First-principles data

r2SCAN+rVV10 run on a single Bi adatom on bare NiAl(110) finished: shortest distance to an Ni atom at the transition state of the lowest-barrier hop = 2.50 Å, adatom height at the transition state of the easiest hop, relative to the clean surface's outermost atom = 2.10 Å, Bader charge at the transition state of the lowest-barrier hop = -0.30 e, size of the adatom's Hirshfeld spin moment at the activated state of the easiest hop = 0.00 μB